DFT results

r2SCAN+rVV10 gives SrPtGa4Si2 (space group R-3m) a magnetic moment of 0.00 μB/atom.
r2SCAN+rVV10 predicts that Li₂S₂ (space group P6₃/mmc, no. 194) has a magnetic moment of 0.00 μB/atom.